{"compound": "Sr/Ge co-substituted GaN in the layered hexagonal phase, kept flat, with cation-site fractions of 16.7% and 16.7%, respectively", "system": "zero external stress, random alloy modelled by one Ga32Sr8Ge8N48 SQS", "method": "r²SCAN+rVV10", "remark": "not checked against measurements", "energy relative to the wurtzite phase [meV per formula unit]": 442.6}
{"compound": "zinc blende Al0.75Sc0.25N with As on 4.17% of the anion sites", "system": "zero external stress, random alloy modelled by one Al36Sc12N46As2 SQS", "method": "PBEsol", "remark": "not checked against measurements", "energy relative to the wurtzite phase [meV per formula unit]": 100.3}
{"compound": "zincblende ZnS with 50% Mg cation substitution", "system": "zero external stress, random alloy modelled by one Zn24Mg24S48 SQS", "method": "r²SCAN+rVV10", "remark": "not checked against measurements", "energy relative to the wurtzite phase [meV per formula unit]": 4.6}
{"compound": "Zn/Sn co-substituted AlN in the layered hexagonal phase, kept flat, with cation-site fractions of 8.33% and 8.33%, respectively", "system": "zero external stress, random alloy modelled by one Al40Zn4Sn4N48 SQS", "method": "HSE06 on r²SCAN+rVV10 geometries", "remark": "not checked against measurements", "energy relative to the wurtzite phase [meV per formula unit]": 258.2}
{"compound": "cubic rocksalt (B1) GaN with beryllium and tin substituting 12.5% and 12.5% of the cations, respectively", "system": "zero external stress, random alloy modelled by one Ga36Be6Sn6N48 SQS", "method": "LDA", "remark": "the same calculation in r2SCAN+rVV10 missed its lab check", "energy relative to the wurtzite phase [meV per formula unit]": 743.0}
{"compound": "rock salt AlN with Ca on 12.5% of the cation sites and Sn on 12.5% of the cation sites", "system": "stress-free, one quasi-random Al36Ca6Sn6N48 cell", "method": "r2SCAN", "remark": "the same calculation in r2SCAN+rVV10 missed its lab check", "energy relative to the wurtzite phase [meV per formula unit]": 387.6}
{"compound": "Sr/Si co-substituted AlN in the layered hexagonal phase, kept flat, with cation-site fractions of 8.33% and 8.33%, respectively", "system": "zero external stress, random alloy modelled by one Al40Sr4Si4N48 SQS", "method": "LDA", "remark": "not checked against measurements", "energy relative to the wurtzite phase [meV per formula unit]": 268.4}
{"compound": "cubic rocksalt (B1) AlN with magnesium and germanium substituting 16.7% and 16.7% of the cations, respectively", "system": "zero external stress, random alloy modelled by one Al32Mg8Ge8N48 SQS", "method": "r2SCAN", "remark": "the same calculation in r2SCAN+rVV10 missed its lab check", "energy relative to the wurtzite phase [meV per formula unit]": 375.8}
{"compound": "Na/Y co-substituted ZnO in the layered hexagonal phase, kept flat, with cation-site fractions of 4.17% and 4.17%, respectively", "system": "zero external stress, random alloy modelled by one Zn44Na2Y2O48 SQS", "method": "LDA", "remark": "not checked against measurements", "energy relative to the wurtzite phase [meV per formula unit]": 97.7}
{"compound": "Na/In co-substituted ZnO in the layered hexagonal phase, kept flat, with cation-site fractions of 4.17% and 4.17%, respectively", "system": "zero external stress, random alloy modelled by one Zn44Na2In2O48 SQS", "method": "PBEsol", "remark": "not checked against measurements", "energy relative to the wurtzite phase [meV per formula unit]": 100.4}
{"compound": "Li/Si co-substituted AlN in the layered hexagonal phase, kept flat, with cation-site fractions of 12.5% and 25%, respectively", "system": "zero external stress, random alloy modelled by one Al30Si12Li6N48 SQS", "method": "r2SCAN", "remark": "not checked against measurements", "energy relative to the wurtzite phase [meV per formula unit]": 234.7}
{"compound": "cubic rocksalt (B1) GaN with zinc and tin substituting 4.17% and 4.17% of the cations, respectively", "system": "zero external stress, random alloy modelled by one Ga44Zn2Sn2N48 SQS", "method": "PBEsol", "remark": "the same calculation in r2SCAN+rVV10 missed its lab check", "energy relative to the wurtzite phase [meV per formula unit]": 820.0}
{"compound": "zinc blende AlN with Be on 12.5% of the cation sites and Sn on 12.5% of the cation sites", "system": "stress-free, one quasi-random Al36Be6Sn6N48 cell", "method": "LDA", "remark": "not checked against measurements", "energy relative to the wurtzite phase [meV per formula unit]": 2.6}
{"compound": "anion-site As-doped (4.17%) layered hexagonal AlN, constrained flat", "system": "Al48N46As2 supercell, cell shape and volume relaxed to zero stress", "method": "r2SCAN", "remark": "not checked against measurements", "energy relative to the wurtzite phase [meV per formula unit]": 299.4}
{"compound": "Be-Sn codoped zincblende GaN with 25% and 25% of the cations replaced, respectively", "system": "zero external stress, random alloy modelled by one Ga24Be12Sn12N48 SQS", "method": "LDA", "remark": "not checked against measurements", "energy relative to the wurtzite phase [meV per formula unit]": 11.8}
{"compound": "cubic rocksalt (B1) Al0.75Sc0.25N with zinc and hafnium substituting 8.33% and 8.33% of the cations, respectively", "system": "zero external stress, random alloy modelled by one Al28Sc12Hf4Zn4N48 SQS", "method": "r2SCAN", "remark": "the same calculation in r2SCAN+rVV10 missed its lab check", "energy relative to the wurtzite phase [meV per formula unit]": 148.4}
{"compound": "Zr-doped layered hexagonal Zn0.67Mg0.33O with charge-compensating cation vacancies (Zr on 4.17%, vacancies on 4.17% of cation sites), layers held flat", "system": "zero external stress, random alloy modelled by one Zn28Mg16Zr2O48 SQS", "method": "HSE06 on r²SCAN+rVV10 geometries", "remark": "not checked against measurements", "energy relative to the wurtzite phase [meV per formula unit]": 30.0}
{"compound": "Y-doped rocksalt AlN with 16.7% of the cation sites substituted", "system": "zero external stress, random alloy modelled by one Al40Y8N48 SQS", "method": "r2SCAN", "remark": "the same calculation in r2SCAN+rVV10 missed its lab check", "energy relative to the wurtzite phase [meV per formula unit]": 367.7}
{"compound": "Fe-doped rocksalt GaN with 4.17% of the cation sites substituted", "system": "zero external stress, random alloy modelled by one Ga46Fe2N48 SQS", "method": "r²SCAN+rVV10", "remark": "this method missed its lab check", "energy relative to the wurtzite phase [meV per formula unit]": 858.5}
{"compound": "B-Y codoped zincblende AlN with 4.17% and 4.17% of the cations replaced, respectively", "system": "zero external stress, random alloy modelled by one Al44B2Y2N48 SQS", "method": "LDA", "remark": "not checked against measurements", "energy relative to the wurtzite phase [meV per formula unit]": 52.2}
{"compound": "Y-doped rocksalt AlN with 25% of the cation sites substituted", "system": "zero external stress, random alloy modelled by one Al36Y12N48 SQS", "method": "r2SCAN", "remark": "the same calculation in r2SCAN+rVV10 missed its lab check", "energy relative to the wurtzite phase [meV per formula unit]": 279.9}
{"compound": "cubic rocksalt (B1) AlN with strontium and titanium substituting 12.5% and 12.5% of the cations, respectively", "system": "zero external stress, random alloy modelled by one Al36Sr6Ti6N48 SQS", "method": "r²SCAN+rVV10", "remark": "this method missed its lab check", "energy relative to the wurtzite phase [meV per formula unit]": 357.7}
{"compound": "zinc blende GaN with Mg on 12.5% of the cation sites and Ge on 12.5% of the cation sites", "system": "stress-free, one quasi-random Ga36Mg6Ge6N48 cell", "method": "HSE06 on r²SCAN+rVV10 geometries", "remark": "not checked against measurements", "energy relative to the wurtzite phase [meV per formula unit]": -6.2}
{"compound": "h-BN-like AlN with 4.17% Nd substitution on the cation sublattice, layers constrained to be planar", "system": "zero external stress, random alloy modelled by one Al46Nd2N48 SQS", "method": "HSE06 on r²SCAN+rVV10 geometries", "remark": "not checked against measurements", "energy relative to the wurtzite phase [meV per formula unit]": 247.6}